Calculated properties

Crystal & Symmetry & Case & Theory & Remark & Result \\
\hline
HfScZnAl3 & R3m & - & r2SCAN & - & mean density of states in a window of roughly ±0.4 eV centred on EF 0.570 states/eV per atom; enthalpy of mixing ΔH_mix from the R3̄m end members Sc₂ZnAl₃ and Hf₂ZnAl₃ 23.74 meV/atom \\
intermetallic YRhAl₅ & P4/mmm, No. 123 & - & r²SCAN+rVV10+SOC & doubtful & mean density of states in a window of roughly ±0.4 eV centred on EF 0.228 states/eV per atom \\
calcium iridium gold germanide (Ca₂Ir₃AuGe₄) & P4̄m2, No. 115 & V_Au⁰ center, simulation box of 40 atoms & LDA & - & mean density of states in a window of roughly ±0.4 eV centred on EF 0.520 states/eV per atom \\
intermetallic Y₆PdIn₂ & P6̄2m, No. 189 & Zr_Y center (14-fold site), substitution level 1/18 & MS-PBEl & - & mean density of states in a window of roughly ±0.4 eV centred on EF 1.327 states/eV per atom \\
Sc₆P₂S₃O & P1̄, No. 2 & - & r²SCAN+D3(BJ)-ATM & - & mean density of states in a window of roughly ±0.4 eV centred on EF 0.382 states/eV per atom \\
NbMoS2Se2 & Pm & neutral S vacancy (site 3 of 4), 24-atom cell & GFN1-xTB (tight binding) & doubtful: it relaxed to a cell whose proportions differ from the given one's by over 8% & mean density of states in a window of roughly ±0.4 eV centred on EF 0.668 states/eV per atom \\
Ga₈N₃P₃Sb₂ & Pm, No. 6 & V_Ga⁰ center (site 2 of 8), simulation box of 32 atoms & WC & - & mean density of states in a window of roughly ±0.4 eV centred on EF 0.137 states/eV per atom \\
Zr₃TiSb₂As₂ & P3m1, No. 156 & Ti_Sb⁰ center (next to 3 Ti and 3 Zr), simulation box of 32 atoms & r²SCAN+SOC & - & mean density of states in a window of roughly ±0.4 eV centred on EF 0.584 states/eV per atom \\